First-principles data

At the r²SCAN level, tetragonal ScZr$_{2}$Rh$_{3}$ [P4/mmm, #123] shows a 450 nm reflectance of 34 %, a 550 nm reflectance of 40 %, a 633 nm reflectance of 51 % and a 650 nm reflectance of 52 %.
According to r²SCAN, PdCu2Zn4 [I4/mmm] has a 450 nm reflectance of 56 %, a 550 nm reflectance of 83 %, a 633 nm reflectance of 88 % and a 650 nm reflectance of 88 %.
At the r2SCAN+rVV10 level, tetragonal Ni$_{5}$SnS$_{2}$ [I4/mmm, #139] shows a 450 nm reflectance of 58 %, a 550 nm reflectance of 56 %, a 633 nm reflectance of 60 % and a 650 nm reflectance of 60 %.
At the r²SCAN level, rhombohedral Mg$_{2}$RhCu$_{2}$ [R$\bar{3}$m, #166] shows a 450 nm reflectance of 52 %, a 550 nm reflectance of 63 %, a 633 nm reflectance of 68 % and a 650 nm reflectance of 68 %.
At the r²SCAN level, tetragonal TcPt$_{3}$ [I4/mmm, #139] shows a 450 nm reflectance of 69 %, a 550 nm reflectance of 73 %, a 633 nm reflectance of 76 % and a 650 nm reflectance of 77 %.
According to r²SCAN, monoclinic Rh$_{6}$PtAl [C2/m, #12] has a 450 nm reflectance of 72 %, a 550 nm reflectance of 76 %, a 633 nm reflectance of 78 % and a 650 nm reflectance of 78 %.
According to r²SCAN, tetragonal ordered IrGa$_{0.25}$Al$_{0.75}$ [P4/mmm, #123] has a 450 nm reflectance of 41 %, a 550 nm reflectance of 43 %, a 633 nm reflectance of 47 % and a 650 nm reflectance of 48 %.
At the r²SCAN level, rhombohedral CaMg$_{2}$Zn$_{2}$Ga$_{2}$ [R$\bar{3}$m, #166] shows a 450 nm reflectance of 61 %, a 550 nm reflectance of 59 %, a 633 nm reflectance of 59 % and a 650 nm reflectance of 59 %.
At the r²SCAN level, Mg4MnTa3N8 [R-3m] shows a 450 nm reflectance of 22 %, a 550 nm reflectance of 23 %, a 633 nm reflectance of 19 % and a 650 nm reflectance of 17 %.
According to r²SCAN, tetragonal LaIr$_{2}$GeAs [P4/nmm, #129] has a 450 nm reflectance of 45 %, a 550 nm reflectance of 42 %, a 633 nm reflectance of 45 % and a 650 nm reflectance of 45 %.
At the r2SCAN+rVV10 level, LaSe2S [Cmcm] shows a 450 nm reflectance of 47 %, a 550 nm reflectance of 61 %, a 633 nm reflectance of 70 % and a 650 nm reflectance of 70 %.
According to r²SCAN, tetragonal U$_{2}$OsC$_{2}$ [I4/mmm, #139] has a 450 nm reflectance of 51 %, a 550 nm reflectance of 54 %, a 633 nm reflectance of 55 % and a 650 nm reflectance of 56 %.